First-principles data

Compound  Space group  System  Method  Remark  Effective mass of electrons [m_e]
BaFe2TiO6  #146  +2% [0001] uniaxial strain, lateral dimensions fixed  r2SCAN  doubtful  4.64